With PBEsol, we obtain for monoclinic Cd3Zn2HgO6 [#12] (remark: doubtful: the cell and its end members may not have kept one structure) a mixing energy relative to CdHgO2 and CdZnO2 in the R-3m structure of 51.60 meV atom⁻¹.

Calculations on monoclinic Cd3ZnHg2O6 [#12] with PBEsol (remark: doubtful: the cell and its end members may not have kept one structure) yield a mixing energy relative to CdHgO2 and CdZnO2 in the R-3m structure of 54.97 meV atom⁻¹.